DFT results

| Formula | Symmetry | Theory | Result |
|---|---|---|---|
| PbC4O4 (lead squarate) | I4/mcm, No. 140 | r2SCAN+rVV10 | density 4.74 g/cm³; energy above competing phases 340 meV/atom; cohesive energy 5.78 eV/atom |
| Sr6N3I2Br | P-3m1 | Boltzmann equation in r2SCAN | share of the lattice thermal conductivity that is tunnelling between modes at 300 K by the Boltzmann equation in r2SCAN 6.90 %; ratio of the best direction's lattice thermal conductivity to the worst's at 300 K by the Boltzmann equation in r2SCAN 1.96; lattice thermal conductivity in its worst direction at 300 K by the Boltzmann equation in r2SCAN 1.72 W/(m K); mean width of the phonons, as a share of their frequency, at 300 K by the Boltzmann equation in r2SCAN 3.55 %; mean lattice thermal conductivity at 300 K by the Boltzmann equation in r2SCAN 2.82 W/(m K); mean lattice thermal conductivity in r2SCAN at 300 K in grains of 20 nm 1.7 W/(m K) |
| Li3LuO3 | R-3 | harmonic phonons in HSE06 (as a correction to r2SCAN's) | root-mean-square displacement of Li along one axis at 298 K by HSE06 0.106 Å; mean frequency of Li's vibrations by HSE06 434 cm⁻¹ |
| Sr4As2O | I4/mmm, No. 139 | PBEsol, of the electrons alone, at long wavelengths | refractive index 2.840; birefringence 0.149 |
| Ca5Al2As6 | Pbam | hybrid DFT (HSE06) | theoretical least direct gap 0.95 eV |
| Tl2SeBr2Cl4(112) slab | I4/m, No. 87 | DFT (r2SCAN) | surface energy 0.10 J/m2 |
| intermetallic ScTi2Al5(001) slab | I4/mmm, No. 139 | DFT (r2SCAN) | surface energy 1.58 J/m2 |
| Th3SnC | Cmcm | DFT (r2SCAN) | energy of formation -0.49 eV/atom |